DFT results

Within ωB97X-D3(BJ), the reactant complex of the gas-phase ligand exchange CoCp2 + Al(CH3)3 → Co(CH3)Cp + Al(CH3)2Cp (in the doublet electronic state) is found to have a Co–C separation for the bond that undergoes scission in the reaction of 2.08 Å, a Mayer bond order (MBO) of the Co–C bond cleaved during the reaction of 2.09, an Al–C separation for the bond that undergoes scission in the reaction of 1.97 Å, a Mayer bond order (MBO) of the Al–C bond cleaved during the reaction of 1.06, a Co-C bond distance (bond that forms during the reaction) of 4.98 Å and a Mayer bond order (MBO) of the Co–C bond created during the reaction of 0.00.
Within ωB97X-D3(BJ), gas-phase protolytic ligand exchange between Co(CH$_2$CHCH$_2$)(CO)$_3$ and HN(CH$_3$)$_2$ forming Co(N(CH$_3$)$_2$)(CO)$_3$ and CH$_3$CHCH$_2$ is found to have a Co–C bond distance (reacting bond, first reactant) of 1.99 Å, a Mayer's bond order for the reacting cobalt-carbon bond in the first-listed reactant of 1.93, an atomic charge of Co in the first reactant from Hirshfeld population analysis of -0.02 e, a length of the hydrogen–nitrogen bond that reacts in the second reactant of 1.01 Å and a Mayer bond order in reactant 2 of the H–N bond involved in the reaction of 0.98.
Within ωB97X-D3(BJ), the transition state of the gas-phase ligand exchange Co(EtCp)2 + AlH3 → CoH(EtCp) + AlH2(EtCp) (quartet path, step 1 of 2) is found to have a Co–C separation for the bond that undergoes scission in the reaction of 2.20 Å, a Mayer bond order (MBO) of the Co–C bond cleaved during the reaction of 1.39, an Al–H separation for the bond that undergoes scission in the reaction of 1.60 Å, a Mayer bond order (MBO) of the Al–H bond cleaved during the reaction of 0.90, a Co-H bond distance (bond that forms during the reaction) of 2.82 Å and a Mayer bond order (MBO) of the Co–H bond created during the reaction of 0.05.